Simulation summary

We ran HSEsol on tetragonal Zn₅SeS₄ (space group I4̄, tetragonal) and found that its volume is 20 Å³/atom.
When monoclinic KSbB₂O₆ (space group Cc, monoclinic) is calculated with DFT-r2SCAN, the shear modulus is 34 GPa and the Young's modulus is 87 GPa.
We ran DFT-r2SCAN on a (221) slab of monoclinic Cu₂CdGeSeS₃ (space group Cm, monoclinic) and found that its surface energy is 0.5 J/m2.
When triclinic BaY₂Si₂O₇F₂ (space group P1̄, triclinic) is calculated with AMSET (on r2SCAN's bands), the mobility of electrons in the photodiode is 8.0 cm²/(V s) and the mobility of holes in the photodiode is 0.5 cm²/(V s).
We ran r2SCAN+rVV10 with independent particles and HSE06's gap, where absorption reaches 1 per μm on monoclinic CuMgInTe₃ (space group Cm, monoclinic) and found that its photon energy at which absorption reaches 1 per μm is 1.54 eV.
We ran r2SCAN+rVV10 on a (112̄6) slab of rhombohedral Zr₆CN₃ (space group R3, rhombohedral) and found that its surface energy is 2.5 J/m2.
We ran DFT-r2SCAN on cubic Sc₄C₃ (space group I4̄3d, cubic) (temperature: 900, carriers: holes, doping: 19) and found that its mobility of holes at 900 K by AMSET along the second-best axis is 78 cm²/(V s), its share of polar phonons in the pure crystal's scattering of holes at 900 K is 98 %, its rate at which polar phonons scatter holes in the pure crystal at 900 K is 85.4 per ps, its mobility with 10¹⁹ holes per cm³ at 900 K by AMSET is 74 cm²/(V s), its conductivity with 10¹⁹ holes per cm³ at 900 K by AMSET is 118 S/cm and its peak power factor with holes at 900 K by AMSET along the best axis is 29.1 μW/(cm K²).
We ran r2SCAN, from the elastic constants on tetragonal BaY₂PdO₅ (space group P4/mbm, tetragonal) and found that its longitudinal sound speed of a polycrystal is 5.98 km/s, its shear sound speed of a polycrystal is 3.22 km/s and its Debye temperature from the elastic constants is 443 K.